crystal & case & theory & remark & result \\
\hline
aqueous cleavage of the Ge-Si bond of GeH2-Si on an edge of a ten-atom cage cut from silicon and capped with H, as on a (100) face, with Si elsewhere (a cluster model of SiGe) by OH⁻ & explicit solvation by 3 extra waters, 1 molar etchant, direct channel, not via an adduct & LC-ωPBE-D3(BJ)/SMD//B3LYP-D4 & this method missed its lab check & ΔG of the reactant complex vs. separated reactants (25 °C) 30.9 kJ mol⁻¹; Gibbs energy with respect to the infinitely separated reactants of the intermediate with the bond cleaved and a new group attached to the centre at 25 °C 104.2 kJ mol⁻¹; G(TS2) − G(separated reactants) for H transfer at 25 °C 131.5 kJ mol⁻¹; Gibbs free energy of the product complex relative to the separated reactants at 25 °C 56.7 kJ mol⁻¹ \\
the aqueous cleavage of the Ti-N bond of TiF3-NH2 (a cluster model of the oxidised surface of a nitride of Ti) by HO2⁻ (keeping its O-O bond) & 3 further explicit waters, etchant at 1 mol/L, a path on which the metal first binds the new group & ωB97M-V/SMD//B3LYP-D4 & this method missed its lab check; includes the metal's uptake of water; the metal may hold too few waters & ΔG of the reactant complex vs. separated reactants (25 °C) -152.0 kJ mol⁻¹; ΔG of TS1 for Ti-O bond formation at 25 °C with respect to the separate reactants -116.8 kJ mol⁻¹; Gibbs energy with respect to the infinitely separated reactants of the intermediate with the bond intact and a new group other than water coordinated to the metal at 25 °C -147.9 kJ mol⁻¹; Gibbs free energy change ΔG on going from the separated reactants to the second TS (Ti–N scission) at 25 °C -113.5 kJ mol⁻¹; Gibbs free energy of the product complex relative to the separated reactants at 25 °C -170.4 kJ mol⁻¹ \\
the aqueous cleavage of the Si-Si bond of SiH(OSiH3)(SiH3)-SiH3 (a cluster model of silicon's native oxide) by HF with H3O⁺ & 3 further explicit waters, etchant at 1 mol/L, its parts already together, direct path with no adduct & ωB97M-V/SMD//B3LYP-D4 & this method missed its lab check & ΔG of the reactant complex vs. separated reactants (25 °C) 32.0 kJ mol⁻¹; Gibbs energy of activation Δ‡G at 25 °C referenced to the separated reactants (Si–F bond making, Si–Si bond breaking, 4 hydrogen transfers) 126.7 kJ mol⁻¹; Gibbs free energy of the product complex relative to the separated reactants at 25 °C -86.6 kJ mol⁻¹ \\
SiF$_{3}$-SiH$_{3}$ silicon model cluster with its Si-Si bond oxidized by H$_{2}$O$_{2}$ + F⁻ in aqueous solution & microsolvated by 3 additional waters, 1 M etchant with its components preassociated, oxidation via a stepwise route & LC-ωPBE-D3(BJ)/SMD//B3LYP-D4 & this method missed its lab check & ΔG of the reactant complex vs. separated reactants (25 °C) 25.0 kJ mol⁻¹; relative Gibbs energy of intermediate 1 (adduct, 25 °C, separated reactants = 0) -27.1 kJ mol⁻¹; G(INT2, adduct) − G(separated reactants) at 25 °C 23.4 kJ mol⁻¹; Gibbs energy of the third transition state relative to the separated reactants (Si-O forming, Si-Si breaking, O-O breaking and H transfer, 25 °C) 53.0 kJ mol⁻¹; Gibbs free energy of the product complex relative to the separated reactants at 25 °C -562.9 kJ mol⁻¹ \\
the aqueous cleavage of the Si-N bond of SiF3-NHSiH3 (a cluster model of silicon nitride) by acid hydrolysis with H3O⁺ & 4 further explicit waters, etchant at 1 mol/L, associative path & r2SCAN-D4/SMD//B3LYP-D4 & this method missed its lab check; probably too high, as the hydronium must stay beside the bond & ΔG of the reactant complex vs. separated reactants (25 °C) 24.6 kJ mol⁻¹; ΔG of TS1 for Si-O bond formation at 25 °C with respect to the separate reactants 37.0 kJ mol⁻¹; relative Gibbs energy of intermediate 1 (adduct, 25 °C, separated reactants = 0) 29.5 kJ mol⁻¹; free energy of the second transition state (2 hydrogen transfers) with respect to the isolated reactants at 25 °C 23.3 kJ mol⁻¹; G(INT2, adduct) − G(separated reactants) at 25 °C -6.9 kJ mol⁻¹; Gibbs free energy of the product complex relative to the separated reactants at 25 °C -44.7 kJ mol⁻¹ \\
HF$_{2}$⁻-induced splitting of SiF$_{3}$-OSi(OH)$_{3}$ (SiO$_{2}$ model cluster) at its Si–O bond under aqueous conditions & 1 additional explicit water molecule(s), etchant 1 mol/L, associative pathway & LC-ωPBE-D3(BJ)/SMD//B3LYP-D4 & this method missed its lab check; with so few waters the separated reactants lie too high, so the etchant seems too reactive & ΔG of the reactant complex vs. separated reactants (25 °C) 7.8 kJ mol⁻¹; ΔG of TS1 for Si-F bond formation at 25 °C with respect to the separate reactants 14.9 kJ mol⁻¹; relative Gibbs energy of intermediate 1 (adduct, 25 °C, separated reactants = 0) -23.4 kJ mol⁻¹; Gibbs free energy ΔG at 25 °C of the second transition state, in which the Si–F bond forms and hydrogen is transferred, referenced to infinitely separated reactants 7.4 kJ mol⁻¹; G(INT2, adduct) − G(separated reactants) at 25 °C -4.2 kJ mol⁻¹; relative Gibbs energy of the third transition state (hydrogen transfer, 25 °C, separated reactants = 0) 12.7 kJ mol⁻¹ \\
aqueous-phase reaction of HF with SiF$_{3}$-SiH$_{2}$F (Si cluster model) that breaks the Si-Si bond & 3 additional explicit water molecules, 1 M etchant, associative mechanism & ωB97M-V/SMD//B3LYP-D4 & this method missed its lab check & ΔG of the reactant complex vs. separated reactants (25 °C) 5.6 kJ mol⁻¹; Gibbs energy of the first transition state relative to the separated reactants (Si-F forms, Si-O forms and H transfer, 25 °C) 31.1 kJ/mol; free energy ΔG of the reaction intermediate referenced to infinitely separated reactants (adduct, 25 °C) 18.2 kJ mol⁻¹; free energy of the second transition state (Si–Si bond breaking with hydrogen transfer) with respect to the isolated reactants at 25 °C 90.3 kJ mol⁻¹; Gibbs free energy of the product complex relative to the separated reactants at 25 °C -130.2 kJ mol⁻¹ \\
the aqueous cleavage of the Si-Ge bond of SiH3-GeH3 (a cluster model of SiGe) by HF2⁻ with NH4⁺ & 3 further explicit waters, etchant at 1 mol/L, its parts already together, associative path & PBE0-D3(BJ)/SMD//B3LYP-D4 & this method missed its lab check & ΔG of the reactant complex vs. separated reactants (25 °C) 27.8 kJ mol⁻¹; Gibbs energy change at 25 °C on going from the separated reactants to transition state 1 (Si-F formation accompanied by 2 H transfers) 69.5 kJ mol⁻¹; relative Gibbs energy of intermediate 1 (adduct, 25 °C, separated reactants = 0) 58.4 kJ mol⁻¹; second-intermediate free energy referenced to the free reactants (bond broken, entering group bonded to the centre, 25 °C) 82.5 kJ mol⁻¹; relative Gibbs energy of the third transition state (hydrogen transfer, 25 °C, separated reactants = 0) 79.5 kJ mol⁻¹; Gibbs free energy of the product complex relative to the separated reactants at 25 °C -39.2 kJ mol⁻¹ \\